DFT results

| Compound | Space group | Case | Theory | Remark | Equilibrium activation energy of diffusion by P vacancies, from its most stable site (Mo-rich) [eV] | Equilibrium activation energy of diffusion by P vacancies, from its most stable site (P-rich) [eV] |
|---|---|---|---|---|---|---|
| molybdenum phosphide | P-6m2 | Au solute, chemical potentials bounded by the elemental phases or spontaneous vacancy formation, competing compounds not considered | optB86b-vdW on r²SCAN geometries | the same calculation in r2SCAN missed its lab check | 3.43 | 6.08 |